{"compound": "CoMo2Ru3", "space_group": "P-6m2", "method": "TASK", "electronic density of states near the Fermi level (within about 0.2 eV) [states/eV per atom]": 0.854, "spin polarisation of the electronic states near the Fermi level [%]": -20.33, "largest local spin magnetic moment μ_spin [μB]": 2.036}